Calculated properties

Compound  Space group  System  Theory  Result
LaV$_2$O$_9$I  Pbcm  F substituting for O, Wyck. 4d, x/a = 0.48, y/b = 1.0, z/c = 0.25  r²SCAN with HSE06 band edges  donor level (0/+1) above E$_v$ 3.00 eV; donor level (0/+1) below E$_c$ 0.95 eV; acceptor level (−1/0) above E$_v$ 3.09 eV; acceptor level (−1/0) below E$_c$ 0.86 eV
SnVO2  R-3m  (10-11) surface, ending in half a plane of Sn over O  r2SCAN  WF 4.25 eV
zinc-blende AlAs  F$\bar{4}$3m  interstitial Sb (Sb$_\text{i}$) diffusion, charge state +1  r2SCAN  three-dimensional migration energy 0.94 eV
α-quartz SiO$_2$  P3$_2$21  complex formed by As substituting for Si and S substituting for O  HSE06  binding energy E$_b$ for (As$_\text{Si}$-S$_\text{O}$)$^{•}$ from As$_\text{Si}^{•}$ + S$_\text{O}^{×}$ (positive means attraction) 1.00 eV; binding energy E$_b$ for (As$_\text{Si}$-S$_\text{O}$)$^{×}$ from As$_\text{Si}^{×}$ + S$_\text{O}^{×}$ (positive means attraction) 1.16 eV; binding energy E$_b$ for (As$_\text{Si}$-S$_\text{O}$)′ from As$_\text{Si}$′ + S$_\text{O}^{×}$ (positive means attraction) 1.19 eV